## the reaction cyclo[CH(SiH)CHCHCHCH]* → cyclo[CH(Si)CHCHCHCH]* + H* on Mo/Si-terminated tetragonal MoSi2(110)
harmonic transition-state theory on optB88-vdW//rev-vdW-DF2 results
remark: the same calculation in rev-vdW-DF2 missed its lab check on barriers
log10 of the forward rate constant in s⁻¹ (200 °C): 8.3
log10 of the forward rate constant in s⁻¹ (300 °C): 9.3
log10 of the forward rate constant in s⁻¹ (400 °C): 10.1
log10 of the backward rate constant in s⁻¹ (300 °C, per site at unit coverages): 10.1

## reaction Ta(N(CH3)2)4(NH)* + H* → Ta(N(CH3)2)3(NH)* + HN(CH3)2* on N-terminated ε-TaN(10-11)
harmonic transition-state theory on r2SCAN+rVV10//rev-vdW-DF2 results
remark: the same calculation in rev-vdW-DF2 missed its lab check on barriers
log10 of the forward rate constant in s⁻¹ (200 °C, per site at unit coverages): -12.5
log10 of the forward rate constant in s⁻¹ (300 °C, per site at unit coverages): -8.0
log10 of the forward rate constant in s⁻¹ (400 °C, per site at unit coverages): -4.9
log10 of the backward rate constant in s⁻¹ (300 °C, per site at unit coverages): -18.0

## decomposition of adsorbed SiI$_{2}$CH$_{3}$ to adsorbed SiICH$_{3}$ and adsorbed I on silicon-terminated HfSi(210) (indexed with b < c < a)
harmonic transition-state theory on RPBE//rev-vdW-DF2 results
log10 of the forward rate constant in s⁻¹ (200 °C): 12.2
log10 of the forward rate constant in s⁻¹ (300 °C): 12.3
log10 of the forward rate constant in s⁻¹ (400 °C): 12.4
log10 of the backward rate constant in s⁻¹ (300 °C, per site at unit coverages): 10.0

## the reaction CH3N(CH2)CH3* → CH3N(CH)CH3* + H* on Al-terminated D023-ZrAl3(110)
harmonic transition-state theory on optB88-vdW//rev-vdW-DF2 results
remark: the same calculation in rev-vdW-DF2 missed its lab check on barriers
log10 of the forward rate constant in s⁻¹ (200 °C): -0.4
log10 of the forward rate constant in s⁻¹ (300 °C): 2.0
log10 of the forward rate constant in s⁻¹ (400 °C): 3.6
log10 of the backward rate constant in s⁻¹ (300 °C, per site at unit coverages): 7.8

## the reaction CH2CHC* → CHCHC* + H* on Al-terminated Ni2Al3(10-11)
harmonic transition-state theory on r2SCAN+rVV10//rev-vdW-DF2 results
remark: the same calculation in rev-vdW-DF2 missed its lab check on barriers
log10 of the forward rate constant in s⁻¹ (200 °C): 2.5
log10 of the forward rate constant in s⁻¹ (300 °C): 4.4
log10 of the forward rate constant in s⁻¹ (400 °C): 5.7
log10 of the backward rate constant in s⁻¹ (300 °C, per site at unit coverages): 3.5

## surface step SiH$_{4}$* + F* → SiH$_{3}$* + HF* on the Si-terminated (112) surface of tetragonal WSi$_{2}$ with 16.9 pre-adsorbed F per nm², cell cross-section 1.24 nm^2
harmonic transition-state theory on RPBE//rev-vdW-DF2 results
remark: the surface itself rearranges; the layer rearranges into a lower form than its reference; the layer has a lower arrangement that the search missed; the layer rearranges into a higher form than its reference, and a lower one may exist; may include a further rebuilding of the surface
log10 of the forward rate constant in s⁻¹ (200 °C, per site at unit coverages): -21.4
log10 of the forward rate constant in s⁻¹ (300 °C, per site at unit coverages): -15.7
log10 of the forward rate constant in s⁻¹ (400 °C, per site at unit coverages): -11.8

## loss of one Cl atom from adsorbed MoOCl$_{3}$ to the Mo(110) surface, leaving MoOCl$_{2}$* and Cl*, at an oxygen precoverage of 10.7 atoms per nm², cell cross-section 1.12 nm^2
harmonic transition-state theory on RPBE//rev-vdW-DF2 results
remark: the layer rearranges into a higher form than its reference, and a lower one may exist; an adsorbed state may be short-lived; it may split as it lands; a ligand has nearly left the adsorbed molecule; the layer has a lower arrangement that the search missed; may be too fast, as any rise to the separated fragments isn't counted
log10 of the forward rate constant in s⁻¹ (200 °C): 10.9
log10 of the forward rate constant in s⁻¹ (300 °C): 11.2
log10 of the forward rate constant in s⁻¹ (400 °C): 11.5

## surface reaction Hf(NH)F₄(ads) + H(ads) → Hf(NH)F₃(ads) + HF(ads) on Hf/N-terminated HfN(100)
harmonic transition-state theory on optB88-vdW//rev-vdW-DF2 results
remark: the same calculation in rev-vdW-DF2 missed its lab check on barriers; freeing the products takes more than this barrier; only an estimate, as no saddle converged; a reactant or product has no intact minimum
log10 of the forward rate constant in s⁻¹ (200 °C, per site at unit coverages): -21.2
log10 of the forward rate constant in s⁻¹ (300 °C, per site at unit coverages): -15.2
log10 of the forward rate constant in s⁻¹ (400 °C, per site at unit coverages): -10.9

## bond-breaking step Al(C$_{2}$H$_{5}$)$_{2}$Cl* → Al(C$_{2}$H$_{5}$)Cl* + C$_{2}$H$_{5}$* on the Al/Cu-terminated (101) slab of θ-CuAl$_{2}$
harmonic transition-state theory on rev-vdW-DF2 results
remark: this method missed its lab check on barriers; the saddle is mainly another motion than the bond's breaking
log10 of the forward rate constant in s⁻¹ (200 °C): 7.7
log10 of the forward rate constant in s⁻¹ (300 °C): 8.5
log10 of the forward rate constant in s⁻¹ (400 °C): 9.0
log10 of the backward rate constant in s⁻¹ (300 °C, per site at unit coverages): 8.3
log10 of the reaction probability per collision from the gas (300 °C): 0.0

## dissociation of adsorbed Ir(PF$_{3}$) into adsorbed Ir and adsorbed PF$_{3}$ on Si-terminated IrSi(011) (axes b < a < c) precovered with 16.5 Si atoms/nm², cell cross-section 1.57 nm^2
harmonic transition-state theory on r2SCAN+rVV10//rev-vdW-DF2 results
remark: the same calculation in rev-vdW-DF2 missed its lab check on clean surfaces' barriers; the surface itself rearranges; the layer rearranges into a higher form than its reference, and a lower one may exist; only an estimate, as no saddle converged
log10 of the forward rate constant in s⁻¹ (200 °C): -1.2
log10 of the forward rate constant in s⁻¹ (300 °C): 1.5
log10 of the forward rate constant in s⁻¹ (400 °C): 3.3

## the reaction IrO(EtCp)* → Ir(EtCp)* + O* on Ir(111)
harmonic transition-state theory on RPBE//rev-vdW-DF2 results
remark: an adsorbate's ring lies on the surface, and has nearly left its metal
log10 of the forward rate constant in s⁻¹ (200 °C): 12.9
log10 of the forward rate constant in s⁻¹ (300 °C): 13.1
log10 of the forward rate constant in s⁻¹ (400 °C): 13.1

## the reaction SiHOC(CH3)(CHC(CH3)(O))* → acac* + SiH* on Rh(100), acac: acetylacetonate
harmonic transition-state theory on optB88-vdW//rev-vdW-DF2 results
remark: the same calculation in rev-vdW-DF2 missed its lab check on barriers; the barrier may be too low, as DFT didn't follow the whole path
log10 of the forward rate constant in s⁻¹ (200 °C): 9.3
log10 of the forward rate constant in s⁻¹ (300 °C): 9.9
log10 of the forward rate constant in s⁻¹ (400 °C): 10.3
log10 of the backward rate constant in s⁻¹ (300 °C, per site at unit coverages): 6.7